First-principles data

| Compound | System | Theory | Remark | Isotropic part of the ²⁵Mg hyperfine tensor [MHz] | b(²⁵Mg) = (A∥ − a)/2 [MHz] |
|---|---|---|---|---|---|
| MgO (magnesium monoxide) | Mg-site vacancy, charge +2, spin 2, about D4h symmetry, nucleus: Mg with 6 O at 2.06 to 2.13 Å, 2.13 Å from the atom with the most spin, mean of 4 alike | DD-PBE0 on HSE06 geometries | HSE06, which gave the structure, may spread the hole too far; the isotropic part lacks core polarization | 0.93 | 0.06 |